Calculations on a shorted MIM capacitor with a wurtzite Al0.67Sc0.33N(0001) dielectric and Al(111) electrodes (8 cation planes thick, ordered alloy with zigzag chains of the rarer cation, fcc Al strained to fit the film, abrupt single-domain model, with 1/3 N removed and 1/3 O added for each outermost cation at its top interface, polarized toward the top interface) with PBEsol on r2SCAN+rVV10 geometries (remark: not checked against measurements; an electrode reconstructed; a band edge may be pinned at the Fermi level) yield an out-of-plane E-field in the film (negative if depolarizing) of -2.5 MV/cm.
With LDA, we obtain for indium-doped wurtzite Al0.67Sc0.33N (12.5% of cation sites) (stress-free, one quasi-random Al26Sc16In6N48 cell, uniform polarization reversal through the layered hexagonal structure) (remark: not checked against measurements) an energy barrier for polarization reversal of 76.8 meV per formula unit, an energy of the switched state relative to the initial state, with the dopant sites unchanged of 6.6 meV per formula unit and a half the switched polarization along c of 109.2 μC/cm2.
With CCSD(T)//ωB97X-D3(BJ), we obtain for bond scission in a free Be(OH) molecule yielding Be and OH (remark: not checked against measurements) a ΔE_diss(0 K) of 4.49 eV.
With rev-vdW-DF2, we obtain for a bilayer of MoSSe (S-Mo-Se from the bottom) in AbA BaB stacking (sites lettered from the bottom, anions in capitals) (remark: not checked against measurements) a change in electrostatic potential from the bottom vacuum to the top vacuum of 1385.1 mV, an ω_shear (rigid layers) of 19.8 cm⁻¹ and a wavenumber of the rigid-layer breathing mode of 34.5 cm⁻¹.
Calculations on the reaction N-H* + MoCl5 → N-MoCl4* + HCl at a full inhibitor layer of CF3COOH (bound by CF3COOH + NH2* → C2O2F3* + NH3; 3.4 per nm²), less one molecule per cell, on amorphous Si3N4 surface with 4.3 NH2 nm⁻² and 4.3 NH nm⁻² (1.16 nm² cell, gas at 10 Pa) with transition-state theory on rev-vdW-DF2//r2SCAN+rVV10 (remark: not checked against measurements; its edge-sharing tetrahedra may be unusually reactive; one patch of a glass that a learned potential made; the slab has a lower form; with estimated vibrations) yield an Arrhenius parameter E_a for the rate constant from the adsorbed state at 400 °C of 1.26 eV, a log10 of the rate constant from the adsorbed state in s⁻¹ at 400 °C of 3.8, a log10 of the rate constant of the reverse reaction in s⁻¹ at 400 °C of 12.3 and a lg of the reactive collision probability at the surface at 400 °C of -7.8.
With HSE06 on r2SCAN+rVV10 geometries, we obtain for monoclinic ZrO2, space group P21/c (clamped to the polar phase's (001) plane at +3% biaxial strain, in its own lowest orientation) (remark: not checked against measurements) an offset of the highest occupied level from that of the polar Pca2_1 film, aligned at the anions of 0.02 eV and an E_CBM − E_CBM(polar Pca21 film), aligned at the anions of -0.30 eV.
With HSE06 on r2SCAN geometries, we obtain for an In atom (bonded to 5 O; 3.96 Å from the defect) at an O vacancy (charge +2; the missing O was bonded to 2 In and 1 Zn; nearest metals Zn at 2.0 Å, In at 2.5 Å, In at 2.6 Å, Zn at 2.8 Å and Zn at 3.0 Å) in amorphous InGaZnO4 quenched at 270 K/ps (remark: such values missed their lab check, which had only other elements; a learned potential made the glass; includes a lasting rearrangement of the glass) a ¹¹⁵In NMR quadrupolar coupling parameter C_Q of -305 MHz.
Calculations on the Ca-site vacancy at the Ca/Si-terminated (10-11) facet of CaSi2 (R-3m) (ideal cut, lowest-energy termination) with PBEsol (remark: the same calculation in r2SCAN missed its lab check on pure metals' adatoms; a lower path may exist; this ideal face wouldn't be stable in equilibrium) yield a migration energy E_m for motion across [010] of 2.22 eV and an E_a of diffusion ⊥ [010], formation energy included, stoichiometric crystal at 300 °C of 2.45 eV.
With ωB97M-V//ωB97X-D3(BJ), we obtain for the gas-phase dissociative ionization e⁻ + AlHBr2 → AlBr2⁺ + H + 2 e⁻ (remark: not checked against measurements) a 0 K thermochemical threshold energy of 11.02 eV.
With harmonic transition-state theory on optB88-vdW//rev-vdW-DF2, we obtain for the reaction Co(tmeda)Cl* → CoCl* + tmeda* on Co/Si-terminated CoSi(100) precovered with 15.4 Si per nm² (1.56 nm² cell, tmeda: tetramethylethylenediamine) (remark: the same calculation in rev-vdW-DF2 missed its lab check on clean surfaces' barriers; the surface itself rearranges; an adsorbed state may be short-lived; the saddle has no imaginary mode on a rigid slab; the layer is metastable; a lower path, on which other bonds change too, may exist; DFT didn't follow the whole path; the saddle is mainly another motion than the bond's breaking) a log10 of the rate constant of the forward reaction in s⁻¹ at 200 °C of 4.1, a log10 of the rate constant of the forward reaction in s⁻¹ at 300 °C of 5.9 and a log10 of the rate constant of the forward reaction in s⁻¹ at 400 °C of 7.2.
With one-shot HSE06 on r2SCAN+rVV10 orbitals and geometries, we obtain for a free-standing (100) slab of antipolar orthorhombic (Pbca) HfO2 with 6 cation layers (indexed on a 10.0 × 5.2 × 5.0 Å cell, at +1.5% biaxial strain, bare) (remark: this method missed its lab check; it may have no barrier to the lower form; only metastable; the k-mesh can miss a band edge) a mean bulk-based ionization potential (IP) of the top and bottom surfaces of 8.83 eV.
Calculations on the gas-phase reaction MnH(CO)5 → MnH(CO)4 + CO with PBE0-D3(BJ) yield a r(Mn-C), leaving ligand, reactant geometry of 1.829 Å, a Σ(Wiberg-Mayer bond orders) to the leaving ligand of 0.76, a relaxed stretching force constant of the bond being broken of 269 N/m, a Σq_Bader over the atoms of the leaving ligand, reactant state of -0.14 e and an unrelaxed electronic dissociation energy of 207 kJ/mol.